DFT results

LDA run on orthorhombic Ti₃Co₂RuSi₃ (space group Amm2) (remark: doubtful: it includes the strain energy of another functional's geometry) finished: formation energy from the elements = -0.86 eV per atom
OFR2 run on triclinic Cs₂AlGaC₄O₁₂ (space group P1̄) (remark: doubtful: it includes the strain energy of another functional's geometry) finished: formation energy from the elements = -1.78 eV per atom
HSE run on triclinic PdFe₃CuNi₂ (space group P1) (remark: doubtful: it includes the strain energy of another functional's geometry) finished: formation energy from the elements = -0.11 eV per atom
GGA-PBEsol run on Fe3Pt6MnNi2 (space group C2/m) (remark: not the ground state) finished: formation energy from the elements = -0.18 eV per atom
r2SCAN+D3(BJ) run on monoclinic Hf₂S₃Te (space group Pm) finished: formation energy from the elements = -1.65 eV per atom
PET-OMAD-S (machine-learned potential) run on Sn6Te3Se2 (space group C2/m) finished: formation energy from the elements = -0.25 eV per atom
PET-OMAD-S (machine-learned potential) run on monoclinic V₂MoSe₆ (space group C2/m) (remark: doubtful: it includes the strain energy of another functional's geometry) finished: formation energy from the elements = -0.69 eV per atom
GGA-PBEsol run on YSc2In2N5 (space group R3m) finished: formation energy from the elements = -1.13 eV per atom